Calculated properties

With r2SCAN+SOC, we obtain for a (001)-oriented tetragonal Ta2 W1 surface [I4/mmm, No. 139] (4.9 Å film) a surface energy per unit area of 2.9 J/m^2.
With DFT (PBEsol), we obtain for the (101) surface of LaCr2P2 [I4/mmm] (10.7 Å film) (remark: doubtful) a surface energy per unit area of 1.6 J/m^2.
With SevenNet-l3i5+D3(BJ) (machine-learned potential), we obtain for a (111)-oriented vacancy-ordered double perovskite rubidium hexachlorozirconate surface [Fm-3m, No. 225] (17.5 Å film) a surface energy per unit area of 0.1 J/m^2.
With DFT (PBEsol), we obtain for the (11-20) face of rhombohedral PbHfO3 (lead hafnate) [R-3, No. 148] (5.6 Å film) a surface energy per unit area of 0.8 J/m^2.